Calculated properties

Calculations on an In atom (bonded to 5 O; 3.21 Å from the defect) at interstitial H (charge -1; as H on metal; nearest metals Ga at 1.6 Å, In at 2.3 Å, Zn at 2.7 Å, Ga at 3.0 Å and Ga at 3.0 Å) in amorphous InGaZnO4 of low density (4.75 g/cm³) with HSE06 on r2SCAN geometries (remark: such values missed their lab check, which had only other elements; a learned potential made the glass; usually not the lowest form at this charge; includes a lasting rearrangement of the glass) yield a ¹¹⁵In nuclear quadrupole coupling constant (C_Q) of -147 MHz.
Calculations on substitutional B on the O site in cubic scandium oxide in Ia-3 (chemical potentials referenced to the elemental phases) with rev-vdW-DF2 with HSE06 band edges (remark: not checked against measurements) yield a formation energy (EF = Eg/2) of 6.17 eV and a most stable charge state with the Fermi level at midgap of 3 e.
Calculations on an O vacancy near the interface of amorphous SiO2 on amorphous InGaZnO4 (model 2) (4.4 Å into the amorphous InGaZnO4 from interface 2, at a site bonded to 1 Ga + 1 In + 1 Zn, Fermi level at the VBM of amorphous InGaZnO4, against O2 molecules) with DFT-HSE06 (remark: one site in one model; a nearby site is lower; a lower state of another sort isn't counted; not checked against measurements) yield an E_form(q = +1) of 1.09 eV.
With r2SCAN on r2SCAN+rVV10 geometries, we obtain for a C atom (in C5H7O2; bonded to 3 H and C; one of 2 alike) of reacted acetylacetone (enol) (split into C5H7O2 (on Hf) and H (on N)) on aminated m-HfO2(001) with 3.8 bridging NH2/nm² and 3.8 bridging OH/nm² (adsorption density 0.95 nm⁻²) (remark: the surface is metastable, as it has a lower form; other products may be lower) an initial-state Bader charge of C (no core hole) of -0.08 e, a QTAIM charge of C in the presence of the core hole, including the hole's charge of -1.16 e, an adsorbate's uptake of Bader electrons in response to core ionisation (overstates the charge transfer) of 0.13 and a highest minus lowest initial-state C 1s core-level shift (CLS) among like atoms of 0.15 eV.
Calculations on a neutral P atom interacting with a neutral Fe atom in vacuum (lowest-lying state found, measured from the free-atom dissociation limit) with scalar-relativistic PBE0 (remark: not checked against measurements) yield a two-body interaction energy at 0.2 Å separation of 7475.1 eV, a two-body interaction energy at 0.25 Å separation of 4761.7 eV, a two-body interaction energy at 0.3 Å separation of 3112.4 eV, a two-body interaction energy at 0.35 Å separation of 2109.6 eV, a two-body interaction energy at 0.4 Å separation of 1478.8 eV and a two-body interaction energy at 0.45 Å separation of 1062.6 eV.
Calculations on a C atom (in C3H9Si; bonded to 3 H and Si; one of 3 alike) of the adsorbed product of the step SiMe3(NMe2) → SiMe3* + NMe2* on bare anatase TiO2(101) (coverage 0.86 per nm²) with r2SCAN+rVV10 (remark: the product may have lower forms) yield a d_min(C–H) of 1.09 Å, a length of the longest carbon–hydrogen bond of 1.10 Å, a d(C–Si) of 1.87 Å and a height above the topmost non-hydrogen atom of the adsorbate-free surface of 2.1 Å.
Calculations on Si–Ge bond cleavage in Si(GeH3)(OH)2-GeH3 (a cluster model of SiGe) by H3PO4 in aqueous solution (extra explicit waters: 3, etchant: 1 M, mechanism: associative) with ωB97M-V/SMD//B3LYP-D4 (remark: this method missed its lab check; ωB97M-V's barriers for Ge and SiGe are far above those from measured etch rates) yield a gas-phase electronic energy component of the Gibbs free energy of activation at 25 °C of -57.5 kJ/mol, a continuum solvation contribution to ΔG‡ at 25 °C of 66.6 kJ/mol, a zero-point correction to the Gibbs free energy barrier at 25 °C of 8.6 kJ/mol, a thermal contribution to the activation enthalpy (excluding zero-point energy) at 25 °C of -5.1 kJ/mol and a −TΔS contribution to ΔG‡ at 25 °C of 67.1 kJ/mol.
With PBEsol (partly with r2SCAN force constants) + T-matrix and Boltzmann transport, we obtain for substitutional In on the Ge site in rutile germanium dioxide (q = -1, defect density 1×10²⁰ cm⁻³, without phonon-carrier scattering) (remark: the same calculation in r2SCAN missed its lab check on dopants that give free carriers; the defect's scattering is probably a little low) an average phonon-defect scattering rate at 1.5 THz of 0.50 ns⁻¹, an average phonon-defect scattering rate at 2 THz of 2.0 ns⁻¹, an average phonon-defect scattering rate at 3 THz of 95 ns⁻¹, an average phonon-defect scattering rate at 4 THz of 83 ns⁻¹, an average phonon-defect scattering rate at 6 THz of 76 ns⁻¹ and an average phonon-defect scattering rate at 8 THz of 100 ns⁻¹.
Calculations on the gas-phase reaction [GaCl2(NEtMe)]2 → 2 GaCl2(NEtMe) with a collision-limit estimate on r2SCAN-D4//PBE0-D3(BJ) (remark: not checked against measurements) yield a log₁₀ of the upper-bound high-pressure-limit rate coefficient in s⁻¹ at 200 °C of -4.3, a log₁₀ of the upper-bound high-pressure-limit rate coefficient in s⁻¹ at 300 °C of 0.1 and a log₁₀ of the upper-bound high-pressure-limit rate coefficient in s⁻¹ at 400 °C of 3.3.
With DFT (LDA), we obtain for a bilayer of α-In2Se3-type Ga2S3 (fourfold side down) sliding from AbBcA BaAcB to AbBcA CbBaC stacking (bottom-up stacking notation, uppercase anions) (remark: not checked against measurements) a unit-cell parameter frozen at the single-layer value of 3.554 Å, a change in the electrostatic potential offset (upper vacuum plateau minus lower) of -49.1 mV, a switchable 2D sheet polarization (half the size of the change in dipole per area normal to the plane) of 0.217 pC/m and a peak interlayer shear stress (out of AbBcA BaAcB stacking) of 335 MPa.
With r2SCAN+rVV10, we obtain for a C atom (bonded to 3 H and C; one of 2 alike) of intact adsorbed AlMe2(OiPr) on Si3N4(0001) (β phase, NH2: 6.0 nm⁻², NH: 6.0 nm⁻²) (adsorption density 0.67 nm⁻²) a d(C–H) of 1.09 Å, a C-C bond distance of 1.52 Å and a height above the topmost non-hydrogen atom of the adsorbate-free surface of 2.2 Å.
With r2SCAN+rVV10, we obtain for a full inhibitor layer of aniline (bound by aniline → C6H6N* + H*, opening a bond of the surface) on (NH2 + H)/Si(100)-(2×1) (1 NH2 and 1 H per dimer, all NH2 on the same side of the row) (inhibitor coverage 2.5 nm⁻² (molecules), 1.18 nm² cell) (remark: this method missed its lab check on layers' densities and losses; this layer may not form) a mean ΔE_rxn per molecule of -0.73 eV and an adsorption reaction energy of the weakest-bound molecule in the layer (negative = exothermic) of -0.72 eV.
With r2SCAN on r2SCAN+rVV10 geometries, we obtain for one CO2 molecule in Si4O5N2 in non-crystalline form (energetically preferred site in one glass model, centered 2.72 Å from the nearest atom of the unperturbed network, closest approach C–O at 2.74 Å) (remark: not checked against measurements; a learned potential made the glass; for the intact gas, which may also react with the glass) an insertion energy (from the gas phase, negative when bound) of -0.15 eV.
With PBE0-D3(BJ), we obtain for the gas-phase reaction Cr(CO)5(py) → Cr(CO)4(py) + CO (py: pyridine) a Cr-L bond length in the reactant (L = leaving ligand, bound through C) of 1.884 Å, a total Wiberg-Mayer bond order to the leaving ligand of 0.80, a k_rel (relaxed force constant) of the bond undergoing dissociation of 235 N/m, a q_Bader(LG), reactant (LG = leaving group) of -0.25 e and an electronic dissociation energy with fragments kept at their geometries in the reactant of 189 kJ/mol.
With r2SCAN with semicore states, we obtain for a Zn atom (bonded to 4 O at 1.89 to 2.06 Å) in amorphous mixed oxide of indium, gallium and zinc in the atomic proportions 3:1:2 (no defects, quench #1) (remark: such values missed their lab check; a learned potential made the glass) a ⁶⁷Zn NQCC (C_Q) of -14.4 MHz.
Calculations on substitutional Mg on the Ga site in monoclinic gallium oxide (Ga site type: 6 × O at mean 2.00 Å, spin polarization 2 μB at q = +1 and 1 μB at q = 0, metastable minimum used for q = 0) with DD-r2SCAN (remark: such values missed their lab check) yield an Eem^vert (e⁻ capture, initial q = +1) of 3.11 eV.
Calculations on the gas-phase ion-pair formation e⁻ + AsH(vinyl) → AsH⁻ + C2H3⁺ + e⁻ with B2GP-PLYP-D3(BJ)//ωB97X-D3(BJ) (remark: not checked against measurements) yield a thermochemical reaction threshold ΔE(0 K) of 10.59 eV.
With DFT-r2SCAN, we obtain for the V_Ti–Br complex in TiSi2 (titanium disilicide) in Fddd (4 Ti and 10 Si around Br, with one Si hop giving V_Si + Si_Ti) (remark: not checked against measurements) an Eb of interstitial Br to the vacancy (no ZPE, Eb > 0 for attraction) of 2.52 eV and an Eb of interstitial Br to the vacancy (with ZPE, Eb > 0 for attraction) of 2.52 eV.
Calculations on polar orthorhombic (Pca21) ZrO2 with Ta on 12.5% of the cation sites and compensating vacancies on 3.12% of the cation sites (stress-free, one quasi-random Zr27Ta4O64 cell, single domain, axis 1 the long one and 3 along the polarization as counted from fluorite) with DFT-HSE06 (remark: not checked against measurements) yield a d33 of -3.2 pm/V, a d31 of -6.3 pm/V, a d32 of -2.1 pm/V, a d15 of -4.1 pm/V, a d24 of 10.9 pm/V and a thin-film piezoelectric coefficient d33,f along c, substrate-clamped of -5.38 pm/V.
With RPBE//r2SCAN+rVV10, we obtain for H2O adsorbed on a full inhibitor layer of 2,2,6,6-tetramethyl-3,5-heptanedione (enol) (bound by Hthd → C11H19O2* + ½ H2; 1.3 per nm²) on clean (111) facet of Cu (1.48 nm² periodic slab model) (remark: r2SCAN+rVV10 missed its lab check on layers' densities and losses; includes a rearrangement of the surface) a molecular adsorption energy (negative if bound) of -0.30 eV.
Calculations on the gas-phase reaction Hf(CH3)2Cp2 + Si(OH)(OSiH3)3 → Hf(OSi(OSiH3)3)(CH3)2Cp + CpH (second reactant: a molecular model of a lone silanol; surface modeled: silica) with transition-state theory with Eckart tunneling on r2SCAN-D4//ωB97X-D3(BJ) (remark: not checked against measurements; part of the path wasn't followed, so the barrier may be higher) yield a common logarithm of the high-pressure limiting rate coefficient in cm³ molecule⁻¹ s⁻¹ at 100 °C of -23.2, a common logarithm of the high-pressure limiting rate coefficient in cm³ molecule⁻¹ s⁻¹ at 200 °C of -22.1, a common logarithm of the high-pressure limiting rate coefficient in cm³ molecule⁻¹ s⁻¹ at 300 °C of -21.4 and a common logarithm of the high-pressure limiting rate coefficient in cm³ molecule⁻¹ s⁻¹ at 400 °C of -20.8.
Calculations on reacted RuCp2 (split into C10H9Ru (on Al and Ru) and H (on Ru)) on bare, unpassivated (110) RuAl (adsorption density 1.00 nm⁻²) with r2SCAN on r2SCAN+rVV10 geometries (remark: other products may be lower) yield an electron work function (EWF) with adsorbate of 3.44 eV.
Calculations on BCl3 adsorbed on amorphous Al2O3 with 7.2×10¹⁴ OH/cm² (1.11 nm² periodic slab model) with transition-state theory on HSE06-D3(BJ)//r2SCAN+rVV10 (remark: not checked against measurements; includes a surface proton's move; one patch of a glass that a learned potential made; the slab has a lower form) yield a kB T² d ln k_des/dT for molecular desorption at 250 °C of 1.81 eV, a 150 °C rate constant for desorption as the intact molecule, as log10(k/s⁻¹) of -4.4, a 250 °C rate constant for desorption as the intact molecule, as log10(k/s⁻¹) of -0.2, a 350 °C rate constant for desorption as the intact molecule, as log10(k/s⁻¹) of 2.6 and a 450 °C rate constant for desorption as the intact molecule, as log10(k/s⁻¹) of 4.5.
With r2SCAN+rVV10, we obtain for the reaction [C4H10O3P]* + Mo(CO)6 → [C4H10O3P]Mo(CO)5* + CO at a full inhibitor layer of butylphosphonic acid (bound by BuPO3H2 + OH* → PC4H10O3* + H2O; 3.4 per nm²), less one molecule per cell, on amorphous SiO2 with 4.1 OH per nm² (1.45 nm² cell) (remark: not checked against measurements; one patch of a glass that a learned potential made; the slab has a lower form) a reaction energy from the separated reactants to the adsorbed products of -0.09 eV.
Calculations on a single Cu adatom on Ru(0001) with Al in a quarter of its top layer with r2SCAN+rVV10 (remark: this method missed its lab check on metal adatoms; the slab's magnetism may be an artefact; the added element's arrangement is assumed) yield an adatom adsorption energy E_ads (gas-phase atom as zero, negative if bound) of -3.552 eV.
Calculations on the V_Ti–C complex in TiSi (titanium monosilicide) in Pnma with DFT-r2SCAN (remark: not checked against measurements) yield a log10 of the vacancy concentration per host atom required to trap 50% of the C at 100 °C of -6.7, a log10 of the vacancy concentration per host atom required to trap 50% of the C at 400 °C of -3.7 and a log10 of the vacancy concentration per host atom required to trap 50% of the C at 800 °C of -2.4.
Calculations on the etch step (*Ge)(*GeH)2GeH + MeOH(g) → (*Ge)(*GeH)2Ge(OCH3) + H2(g) (MeOH replacing H) on Ge(110) with a monolayer of H (one on each outermost Ge atom) (lateral cell size: 1.36 nm²) with rev-vdW-DF2//r2SCAN+rVV10 (remark: r2SCAN+rVV10 missed its lab check on barriers) yield an activation energy from the adsorbed state of 1.59 eV, an energy of the transition state with respect to the infinitely separated reactants of 1.37 eV, a reverse activation barrier with respect to the adsorbed final state of 1.64 eV and an overall energy barrier (largest increase from any state to a subsequent one, including desorption) of 1.59 eV.
Calculations on an O vacancy with added NH near the interface of Si4O5N2 on Si(001) (d_int = 0.3 Å (in a-Si4O5N2, from interface #1)) with HISS (remark: one site in one model; a metastable level in HSE06; the passivant doesn't stay bonded at the defect; its rebonding leaves an atom further out short of a bond; the same calculation in HSE06 missed its lab check) yield an ε(-1/-2) − E_VBM, Si of 1.33 eV.
With LAK ΔSCF on r2SCAN geometries, we obtain for a Zn atom (with a share of the trapped electrons; neighbours O at 1.97, 2.00 and 2.01 Å; nearest metal Zn at 2.60 Å; 3.12 Å from the defect) at an O vacancy holding one H (charge -1; as H on metal; the missing O was bonded to 1 Ga and 3 Zn; nearest metals Ga at 1.7 Å, Zn at 2.0 Å, Zn at 2.7 Å, Zn at 3.1 Å and Zn at 3.2 Å) in amorphous In-Ga-Zn oxide (In:Ga:Zn = 1:3:6) (remark: not checked against measurements; a learned potential made the glass; it may ionize in a larger cell; metals trap two of the electrons, and in HSE06 such forms are almost never as stable as charge +1; without the cell's charged background, about 0.2 eV higher per unit of positive charge) a Zn 2p BE shift vs. mean Zn BE of the defect-free film of -0.84 eV.
With DFT (LDA), we obtain for anatase-type TiO2 containing 2 interstitial H and 1 Ti-site Pb for every 8 formula units (space group P2, lowest-energy configuration sampled, fully relaxed at zero pressure, a ≤ b in the parent anatase frame, single domain, strain held fixed, 0 K) (remark: the same calculation in r2SCAN+rVV10 missed its lab check) a smallest eigenvalue of the static dielectric tensor of 26.2, an intermediate principal value of the static permittivity tensor of 32.8 and an ε_static (largest eigenvalue) of 36.6.
With optB88-vdW//rev-vdW-DF2, we obtain for the reaction Al(N(CH3)2)F* → Al(N(CH3)2)* + F* on Al-terminated γ-TiAl(110) (remark: the same calculation in rev-vdW-DF2 missed its lab check) a forward activation barrier from the adsorbed reactant of 0.95 eV.
With CCSD(T)//PBE0-D3(BJ), we obtain for the gas-phase reaction Sb(iPr)3 → SbH(iPr)2 + propene (remark: not checked against measurements) a ΔH(298 K) of reaction of 93.4 kJ/mol.